Computed values

Task: estimate the DFT (LDA) result for WMoO4 (space group P-6m2) (-0.5% uniaxial strain along [1-100]).
Answer: ΔE vs. the undeformed cell 0.399 meV/atom and stress along the uniaxial loading direction (positive for tension) -2.417 GPa

Q: What does PBE+D3(BJ) give for InS (space group P63/mmc, No. 194) (at p = 2 GPa)?
A: The Hill shear modulus is 20.03 GPa, the Hill-averaged Young's modulus is 52.23 GPa, the elastic stiffness constant C11 is 82.25 GPa, the elastic stiffness constant C12 is 33.84 GPa and the elastic stiffness constant C13 is 24.99 GPa.

Task: estimate the RPBE result for a sheet of SnPt3S2Se6 (uniaxial ε = +1.6% along the shortest lattice translation).
Answer: electron affinity χ 4.36 eV

Q: What does DFT-PBEsol give for Pb5P (space group R32)?
A: The ρ is 10.84 g/cc, the nearest-neighbor distance averaged over all atoms is 3.346 Å, the a-axis lattice constant is 5.845 Å, the cell parameter along the c axis is 16.57 Å and the average of the 12 shortest interatomic distances from the P site is 3.369 Å.

Q: What does DFT-PBEsol give for B4N3P (space group P-43m, No. 215)?
A: The frequency of the lowest Γ-point optical mode (negative values denote imaginary frequencies) is 476.1 cm⁻¹, the one-third of the trace of the high-frequency dielectric tensor is 6.168, the directionally averaged long-wavelength refractive index is 2.484 and the n_e − n_o is 0.000.

Q: What does DFT-PBEsol give for SiGe (space group Pmma, No. 51)?
A: The heat of formation is 0.02 eV per atom.

Task: estimate the DFT-PBEsol result for YTiGe (space group P4/nmm, No. 129) (-2.4% (001) biaxial strain).
Answer: strain component in the direction normal to (001) 1.652 %

Q: What does DFT-PBEsol give for Au2CuSn3 (space group R-3c, No. 167)?
A: The a-axis lattice constant is 7.432 Å, the cell parameter along the c axis is 15.98 Å, the ρ is 10.60 g/cc and the nearest-neighbor distance averaged over all atoms is 2.685 Å.